DFT results

r2SCAN predicts that Si-site Mg in 4H-silicon carbide (at the k site of Si, total magnetic moment 1 μ_B for q = -1 and 0 μ_B for q = -2) (remark: such energies were too low in their lab check) has a vertical PL energy, conduction band electron captured by the defect at q = -1 of 1.43 eV, an E_opt (vertical), electron photoionization to the conduction band from charge -2 of 1.93 eV, a vertical luminescence energy for valence-band hole capture, initial defect charge -2 of 0.68 eV and a vertical hole photoionization energy of the defect in charge state -1 of 1.17 eV.
detailed balance with unit sticking on optB88-vdW//rev-vdW-DF2 gives Ni(tmeda)Cl2 adsorbed on Ni(111) (tmeda: tetramethylethylenediamine) (remark: the same calculation in rev-vdW-DF2 missed its lab check on binding energies; some starts fell apart, so it may be short-lived) a log10 of the desorption rate constant in s⁻¹ at 200 °C of -7.8, a log10 of the desorption rate constant in s⁻¹ at 300 °C of -3.6 and a log10 of the desorption rate constant in s⁻¹ at 400 °C of -0.7.
PBE0-D3(BJ) on r²SCAN+rVV10 geometries gives the reaction P-O + H2O → P-OH + H-O of one molecule with one P-O bond in borophosphosilicate glass with three B and two P to 14 Si (modelled as Si28B6P4O75) (at one 1.57 Å bond picked as typical, with the attacked P bonded to 4 O, and the leaving O to 1 P and 1 Si at an angle of 127° to the bond) (remark: barely checked against measurements; the glass is a bond-switching model; other bonds change too; probably about 0.2 eV too low, to judge by coupled cluster on molecules; the highest of 3 saddles; the H passes by way of another atom; a higher saddle may lie on the way) an ETS (vs. free gas + empty glass) of 1.38 eV.
HSE06 gives Al-site Ti in wurtzite aluminum nitride (#186) (remark: this method missed its lab check) a highest stable charge state of 1 e and a lowest value of q among the stable charge states of -1 e.
B2GP-PLYP-D3(BJ)//ωB97X-D3(BJ) predicts that the gas-phase ion-pair formation e⁻ + SnCl3(acac) → SnCl3⁻ + acac⁺ (rearranged) + e⁻ (acac: acetylacetonato) (remark: not checked against measurements) has a thermodynamic threshold energy at 0 K of 7.40 eV.
rev-vdW-DF2//r²SCAN+rVV10 gives the reaction O-SiH2(NHtBu)* + H2O + H2O → O-SiH2(OH)* + tBuNH2 + H2O (co-reactant's ligand exchange; following O-H* + SiH2(NHtBu)2 → O-SiH2(NHtBu)* + tBuNH2; the grafted Si is bonded to one O of the surface) on α-cristobalite SiO₂(101) with single silanols (one OH per surface Si) at 4.9 per nm² (cell cross-section 1.63 nm² parallel to the surface) (remark: not checked against measurements) an E_coads of both molecules before reaction, negative = bound of -1.16 eV, an energy of the separated products relative to the separated reactants of -0.09 eV, an energy change from the separated reactants to the separated products, at the energetically preferred site found of -0.31 eV, a reaction energy excluding product desorption (separated reactants to adsorbed products) of -1.19 eV and a ΔE_des for release of both gas-phase products of 1.10 eV.
transition-state theory on r²SCAN+rVV10 predicts that the reaction AlEt3 → AlEt2* + Et* (AlEt3 = triethylaluminium) at a full inhibitor layer of (dimethylamino)trimethylsilane (bound by SiMe3(NMe2) → SiC5H14N* + ½ H2; 1.9 per nm²), less one molecule per cell, on clean Ru(0001) surface (1.57 nm² supercell, gas pressure 10 Pa) (remark: not checked against measurements; other bonds change too; with estimated vibrations) has a decadic logarithm of the reverse reaction rate constant, k in s⁻¹, at 250 °C of 9.1.
r²SCAN+rVV10//rev-vdW-DF2 predicts that the reaction CF2C(O)CC(CF)O* → CF2C(O)CCO* + CF* on Cu(111) (remark: the same calculation in rev-vdW-DF2 missed its lab check) has a transition-state energy relative to the adsorbed reactant of 0.83 eV.
ωB97M-V//ωB97X-D3(BJ) gives the gas-phase electron-impact dissociative ionization e + SiClI₂ → SiI₂⁺ + Cl + 2e (remark: not checked against measurements) a thermodynamic threshold energy at 0 K of 11.63 eV.
CCSD(T)//ωB97X-D3(BJ) predicts that the gas-phase dissociation TaCl2(NMe2) → TaCl2 + NMe2 (remark: not checked against measurements; a ground state's spin is unsure) has a bond dissociation energy (BDE) at 0 K of 4.09 eV.
RPBE on r²SCAN geometries predicts that Zr_Al at the (110) APB in cubic IrAl (#221) (displacement vector 1/2[11̄1], after lateral displacement from the ideal structure) (remark: not checked against measurements) has a segregation energy at the site closest to the fault plane (negative = bound) of -0.584 eV.
r²SCAN+rVV10 predicts that tricarbonyl(1,3-cyclohexadiene)ruthenium adsorbed on Si(100)-(2×1), with one OH and one H on each dimer, and every OH on the same side of the row (coverage 0.85 per nm², intact) has a shortest H-bond distance r(H···O), surface-donated of 1.96 Å and a largest-magnitude change in Ru-C bond length on adsorption (signed) of -0.010 Å.